Simulation summary

Q: What does GGA-PBEsol give for the (111) face of cubic NbW (Fd3̄m, No. 227) (14.8 Å film)?
A: The electronic density of states near the Fermi level (within about 0.2 eV) is 0.793 states/eV per atom.

Q: What does GGA-PBEsol give for MgBeZn2Te4 (Pm)?
A: The computed VBM–CBM gap is 1.8 eV.

Task: estimate the r2SCAN+rVV10 result for the point defect S_Se (site 3 of 3) in trigonal NbMoSe₃Te (P3̄m1, No. 164) (1 in 18).
Answer: electronic density of states near the Fermi level (within about 0.4 eV) 0.425 states/eV per atom

Q: What does HSE06 hybrid DFT give for the (100) face of tetragonal KLiCrO₄ (I4̄, No. 82) (11.0 Å film)?
A: The γ_surf is 0.2 J/m^2.

Task: estimate the r2SCAN meta-GGA result for orthorhombic Co₃IrAl₃Ga (Pmmm, No. 47).
Answer: E_form -0.6 eV atom⁻¹

Task: estimate the r2SCAN meta-GGA result for the (101̄0) face of trigonal Pd₂AuCuSn₄ (P3̄m1, No. 164) (10.7 Å film).
Answer: γ_surf 0.9 J/m^2

Task: estimate the GGA-PBEsol result for monoclinic KTlO (C2/m, No. 12).
Answer: E_form -1.0 eV atom⁻¹

Q: What does HSE06 hybrid DFT give for the (112̄0) face of rhombohedral CdAlSbSe (R3m, No. 160) (15.2 Å film)?
A: The conduction band minimum below the vacuum level is 3.8 eV.